{"compound": "ordered In₀.₆Ga₀.₂Al₀.₂P", "space_group": "R3m", "method": "DFT (PBEsol)", "volume [Å³/atom]": 23}
{"compound": "Zr₆Si₂Al", "space_group": "P6̄2m", "method": "DFT-LDA", "density of states within about 0.2 eV of the Fermi level [states/eV per atom]": 1.121}
{"compound": "Al5AsSb4", "space_group": "R3m", "method": "DD-r2SCANH+SOC", "theoretical smallest direct gap [eV]": 1.083}
{"compound": "K2Pd3Te4", "space_group": "Fmmm", "method": "r2SCAN+rVV10+SOC", "remark": "doubtful: the gap is so narrow that the bands may be inverted", "electron effective mass [m_e]": 0.39}
{"compound": "NiAu3", "space_group": "C2/m", "method": "r2SCAN meta-GGA", "density of states within about 0.4 eV of the Fermi level [states/eV per atom]": 0.831, "highest zone-centre vibration of the computed cell [cm⁻¹]": 238.0}
{"compound": "Ga₂At₃", "space_group": "I4₁/amd", "method": "SCAN+rVV10", "remark": "doubtful", "density of states within about 0.2 eV of the Fermi level [states/eV per atom]": 0.123}
{"compound": "BaMg₂ZnGa", "space_group": "I4mm", "method": "HSE06 hybrid DFT", "theoretical band gap [eV]": 0.0}
{"compound": "ordered Sc₀.₂₅Ga₀.₅Al₀.₂₅N", "space_group": "P2/m", "method": "r2SCAN meta-GGA", "electron effective mass [m_e]": 0.30}